First-principles data

crystal & space group & method & sliding barrier ΔE$_{slide}$ [meV/Å²] & interlayer slip barrier (harder-to-shear interface if there are two) [meV/Å²] \\
\hline
MoTeSe & P$\bar{3}$m1, no. 164 & r²SCAN+rVV10 & 2.03 & 4.09 \\